First-principles data

crystal, symmetry, case, theory, net magnetic moment of the simulation cell (spin only) [Bohr magnetons], maximum site-projected spin moment [Bohr magnetons]
In3GaAs4, Pm, "neutral interstitial As (As_i), 32-atom cell", GGA-PBEsol, 0.926, 0.211
indium vanadate-V, -, "As-for-O substitution (As_O) (2-fold site), 1 in 16", WC, 1, 0.844